DFT results

Ga5AlP3As3 in P3m1, neutral arsenic vacancy (V_As) (site 1 of 3), 36 atoms/cell by HSE06 (remark: doubtful) → theoretical widest gap near the Fermi level 0.749 eV, net spin moment of the cell 1 μB
InAlCl6, 2D form by r2SCAN → electron affinity 3.76 eV